Calculations on ordered K0.25Na0.75CN in Pm with GW (G0W0 from HSE06) yield a calculated bandgap of 10.04 eV.

Calculations on ordered Sn0.125Ge0.125Si0.75 in R3m with r2SCAN yield a lowest zone-centre optic mode frequency (negative when imaginary) of 96.60 cm^-1, an average κ_L at 300 K of 44.12 W/m·K, a κ_L perpendicular to c at 300 K of 43.26 W/m·K, a c-axis lattice thermal conductivity at 300 K of 45.85 W/m·K and a direction-averaged lattice contribution to the thermal conductivity at 300 K with every element isotopically pure of 49.32 W/m·K.